Calculated properties

| Formula | Space group | Theory | Theoretical direct band gap [eV] |
|---|---|---|---|
| NbPtGa | F-43m, #216 | HSE06 | 1.093 |